* clean Si(001)-2×1, with one C atom just under the site, reaction Si2H6(g) → Si2H5* + H* (dissociative adsorption) at the two atoms of one dimer (bare Si and bare Si), 2.36 nm² cell: transition-state theory on r2SCAN+rVV10 (remark: this method missed its lab check on barriers) common logarithm of the barrier-crossing frequency per free site, in s⁻¹, from the gas at 1 Torr and 400 °C 4.0, common logarithm of the barrier-crossing frequency per free site, in s⁻¹, from the gas at 1 Torr and 600 °C 3.5, common logarithm of the barrier-crossing frequency per free site, in s⁻¹, from the gas at 1 Torr and 800 °C 3.2, common logarithm of the barrier-crossing frequency per free site, in s⁻¹, from the gas at 1 Torr and 1000 °C 3.0, log10 k (s⁻¹) for barrier crossing from the adsorbed state, 400 °C 10.3, log10 k (s⁻¹) for barrier crossing from the adsorbed state, 600 °C 10.6